Simulation summary

Calculations on GaSc₂N₃ [Cmcm, orthorhombic] ((100) plane strained biaxially by +3%) with PET-OMAD-S+D3(BJ) (machine-learned potential) yield a volume of 12.5 A^3/atom.
Calculations on Mn₂Fe₃Pt₂Pd [Pmm2, orthorhombic] with DFT-PBEsol (remark: not the ground state) yield a ρ of 12.03 g/cc, a nearest-neighbor distance averaged over all atoms of 2.570 angstrom, a lattice constant a of 3.345 angstrom, a lattice constant b of 5.634 angstrom, a c of 5.668 angstrom and a mean Pd-site bond distance (CN = 12) of 2.715 angstrom.
With r2SCAN+D3(BJ), we obtain for C₃H₅N₉ [P1̄, triclinic] (pressure: 1.5 GPa) (remark: doubtful) a harmonic mean of the directional hole effective masses of 4.765 mₑ.
With rMS-RPBEl, we obtain for LaMnIn₅ [P4/mmm, tetragonal] a net magnetic moment μ of 0.44 μ_B/atom.